gaseous Zn(dmae), name: (2-dimethylaminoethoxo)zinc
functional: ωB97M-V//ωB97X-D3(BJ)
Zn-centred 4s character of the orbital holding the additional electron in the structurally rearranged anion: 65 %
O-centred 2p character of the orbital holding the additional electron in the structurally rearranged anion: 20 %
part of the additional electron's orbital in the structurally rearranged anion not attributable to the isolated atoms' occupied shells: 9 %
RMS radius of the excess-electron orbital in the rearranged anion: 2.1 Å